| Crystal | Symmetry | Case | Theory | Share of the lattice thermal conductivity that is tunnelling between modes at 250 K by the Boltzmann equation in a learned potential [%] | Share of the heat-carrying phonons' scattering that is by four-phonon collisions at 250 K by the Boltzmann equation in a learned potential [%] | Free path beyond which half of the heat is carried at 250 K by the Boltzmann equation in a learned potential [nm] |
|---|---|---|---|---|---|---|
| sodium iodide | No. 194 | temperature: 250 | Boltzmann equation in PET-MAD, on a structure that the potential relaxed and DFT didn't | 5 | 19 | 13.2 |